DFT (PBEsol) run on tantalum diffusion along the (10-12)[1-210] symmetric tilt grain boundary in hexagonal close-packed ruthenium (remark: the same calculation in r2SCAN missed its lab check) finished: energy difference between substitutional Ta and the most stable state of Ta there = 0.00 eV, relative energy of the substitutional Ta–vacancy pair on Ru sites, referenced to the most stable Ta state there = 1.59 eV